Calculations on a slab model of the tetragonal Hf0.5Zr0.5O2 (112) surface (P42/nmc, free-standing, 7 cation layers) (Miller indices referred to a 3.6 × 3.6 × 5.2 Å cell, alternating Hf and Zr planes, clean surface) with r2SCAN+rVV10 (remark: not checked against measurements; the film left that phase as it relaxed, and what it became depends on the search) yield an effective CN in cation plane 1, numbered from the surface inward and averaged over both faces of 5.2, an effective CN in cation plane 2, numbered from the surface inward and averaged over both faces of 5.8, an effective CN in cation plane 3, numbered from the surface inward and averaged over both faces of 6.6 and an effective CN in cation plane 4, numbered from the surface inward and averaged over both faces of 6.2.